Calculated properties

At the G0W0@ωB97X-D3(BJ)//ωB97X-D3(BJ) level, gaseous Rh(hfac)(C2H4) (name: (ethylene)(hexafluoroacetylacetonato)rhodium) (remark: not checked against measurements) shows a binding energy of occupied level 19 counted down from the HOMO, degenerate levels counted once of 16.9 eV, a binding energy of occupied level 20 counted down from the HOMO, degenerate levels counted once of 17.0 eV, a binding energy of occupied level 21 counted down from the HOMO, degenerate levels counted once of 17.4 eV, a binding energy of occupied level 22 counted down from the HOMO, degenerate levels counted once of 18.5 eV, a binding energy of occupied level 23 counted down from the HOMO, degenerate levels counted once of 18.6 eV and a binding energy of occupied level 24 counted down from the HOMO, degenerate levels counted once of 20.0 eV.
At the G0W0@ωB97X-D3(BJ)//ωB97X-D3(BJ) level, gaseous NbCl4(OtBu) (name: (tert-butoxo)tetrachloroniobium) (remark: not checked against measurements) shows a binding energy of occupied level 19 counted down from the HOMO, degenerate levels counted once of 23.4 eV, a binding energy of occupied level 20 counted down from the HOMO, degenerate levels counted once of 24.3 eV, a binding energy of occupied level 21 counted down from the HOMO, degenerate levels counted once of 25.0 eV, a binding energy of occupied level 22 counted down from the HOMO, degenerate levels counted once of 25.9 eV and a binding energy of occupied level 23 counted down from the HOMO, degenerate levels counted once of 31.5 eV.